First-principles data

[DD-PBE0 on HSE06 geometries] rutile SnO₂, Cd replacing Sn (Cd_Sn), charge -1, spin 1/2, about C2h symmetry: total spin population on the Cd atoms = 0.14 electrons, total spin population on the O atoms = 0.87 electrons, total spin population on the Sn atoms = -0.01 electrons